- LaRh₆Si₄ [P6̄m2]: r2SCAN meta-GGA CIE 1976 lightness 78, a* value 1, yellowness (b*) 4, metric chroma C*ab 4
- As₂Au [Pa3̄]: r2SCAN meta-GGA plasma energy 5.07 eV, RMS Fermi velocity 7.05 ×10⁵ m/s, ρ0 × λ 14.1 ×10⁻¹⁶ Ω m²
- Rb3PaGe2O8 [P-3m1]: r2SCAN meta-GGA germanium 4s occupation number per atom 0.6, occupied Ge 4s band centre relative to the VBM -7.92 eV, germanium 4p occupation number per atom 1.0, occupied Ge 4p band centre relative to the VBM -3.73 eV, oxygen 2p occupation number per atom 4.9, occupied O 2p band centre relative to the VBM -2.18 eV
- Cl₆NiTl₃ [P2₁/c]: r2SCAN+U+rVV10 thallium 6s occupation number per atom 1.8, Tl 6s-band center vs. EF (occupied states) -3.78 eV, thallium 6p occupation number per atom 0.8, nickel 3d occupation number per atom 8.3, Ni 3d-band center vs. EF (occupied states) -3.80 eV, chlorine 3p occupation number per atom 5.5
- PrRh2Si2 [I4/mmm]: r2SCAN meta-GGA unscreened intraband plasma energy 4.25 eV, lowest bare plasma energy over all polarisations 3.65 eV, lowest plasmon energy ħω_pl 2.55 eV, transparency window width above the plasmon energy 0.00 eV, localised surface plasmon Q factor (−ε1/ε2) for 633 nm light 0.14, αs (opaque sample) 44 %
- Ca₃HfP₆Th₂ [C2/m]: r2SCAN meta-GGA electric field gradient (EFG) Vzz at thorium nuclei 6.63 ×10²¹ V/m², Th-site field-gradient asymmetry parameter 0.09, magnitude of the Th quadrupole coupling constant 499 MHz, highest NQR transition frequency for Th 149 MHz, electric field gradient (EFG) Vzz at hafnium nuclei -0.93 ×10²¹ V/m², Hf-site field-gradient asymmetry parameter 0.54
- C₂Cs₂O₆Pb [R3̄m]: r2SCAN meta-GGA mean Cs Bader volume 32.8 Å³, mean Pb Bader volume 22.2 Å³, mean C Bader volume 3.6 Å³, mean O Bader volume 16.6 Å³
- Eu₃O₁₂Sb₅ [I4̄3m]: r2SCAN meta-GGA VBM offset between the two spin channels 0.13 eV, spin splitting between the conduction band edges 3.31 eV
- Ag₆Zn₇ [R3̄m]: r2SCAN meta-GGA CIE 1976 lightness 87, a* value 1, yellowness (b*) 0.00, metric chroma C*ab 1
- Ge₄MnPd₃Sr₂ [P4̄m2]: r2SCAN meta-GGA magnitude of the Mn quadrupole coupling constant 15.9 MHz, highest NQR transition frequency for Mn 4.76 MHz
- Ba₃CeN₈Re₂ [P3̄m1]: r2SCAN meta-GGA mean net atomic charge of Ba from Bader analysis 1.52 e, mean net atomic charge of Ce from Bader analysis 2.15 e, mean net atomic charge of Re from Bader analysis 2.23 e, mean net atomic charge of N from Bader analysis -1.40 e
- Al₅La₃ [Cmcm]: r2SCAN meta-GGA interband imaginary permittivity ε″ at 0.5 eV 65, interband imaginary permittivity ε″ at 0.75 eV 32, interband imaginary permittivity ε″ at 1 eV 28, interband imaginary permittivity ε″ at 1.25 eV 26, interband imaginary permittivity ε″ at 1.5 eV 26, interband imaginary permittivity ε″ at 2 eV 20
- EuNi₂Sb₂ [I4/mmm]: r2SCAN meta-GGA Sb 5s-band center vs. EF (occupied states) -10.26 eV, antimony 5p occupation number per atom 3.6, Sb 5p-band center vs. EF (occupied states) -3.85 eV
- CLa₄Pd [C2/c]: r2SCAN meta-GGA La-5d N(EF) per eV per La atom 0.95, La-4f N(EF) per eV per La atom 0.090, Pd-4d N(EF) per eV per Pd atom 0.12, C-2p N(EF) per eV per C atom 0.20
- BaCs₆I₈ [R3̄]: r2SCAN+rVV10 cesium 5p occupation number per atom 6.0, occupied Cs 5p band centre relative to the VBM -7.14 eV, barium 5p occupation number per atom 6.0, occupied Ba 5p band centre relative to the VBM -12.03 eV, iodine 5p occupation number per atom 5.8, occupied I 5p band centre relative to the VBM -0.67 eV
- GePd₄Y [Pmma]: r2SCAN meta-GGA spectral width of the indefinite-permittivity range 0.00 eV, mean interband ε″ (800–2500 nm) 38
- La₂N [P3̄m1]: r2SCAN+rVV10 unscreened intraband plasma energy 2.45 eV, lowest plasmon energy ħω_pl 11.23 eV, localised surface plasmon Q factor (−ε1/ε2) for 633 nm light 0.47, αs (opaque sample) 50 %, daylight transmittance of a 10 nm film 55 %, mean interband ε″ (800–2500 nm) 30
- CF₂SmTb [P3m1]: r2SCAN shifted to the HSE06 gap ordinary-ray index of refraction at a wavelength of 589 nm 3.35, real part of the refractive index for E ∥ c at 589 nm 2.76
- B₄W [P6₃/mmc]: r2SCAN meta-GGA tungsten 5d occupation number per atom 4.9, W 5d-band center vs. EF (occupied states) -3.75 eV, boron 2p occupation number per atom 2.4, B 2p-band center vs. EF (occupied states) -6.11 eV
- KTiIO6 [P312]: r2SCAN meta-GGA potassium 3p occupation number per atom 6.0, occupied K 3p band centre relative to the VBM -10.14 eV, titanium 3d occupation number per atom 1.9, occupied Ti 3d band centre relative to the VBM -2.57 eV, iodine 5p occupation number per atom 1.4, occupied I 5p band centre relative to the VBM -5.62 eV
- AgCaSbTe₃ [P2₁/m]: r2SCAN+rVV10 rate of change of the band gap with pressure 53.7 meV/GPa, calculated derivative of the band gap with respect to ln V -1.97 eV, calculated rate of change of the minimum vertical gap with the natural logarithm of volume -3.00 eV, bulk modulus of elasticity 36.6 GPa
- AgI₄La [C2/m]: r2SCAN+rVV10 V/N 39.6 Å3/atom
- O₇SrTa₂Tl₂ [C2/m]: r2SCAN+rVV10 enthalpy of formation -2.70 eV per atom
- AsCuSr [P6₃/mmc]: r2SCAN meta-GGA rate of change of the band gap with pressure -3.8 meV/GPa, calculated derivative of the band gap with respect to ln V 0.23 eV, calculated rate of change of the minimum vertical gap with the natural logarithm of volume -4.47 eV, bulk modulus of elasticity 62.3 GPa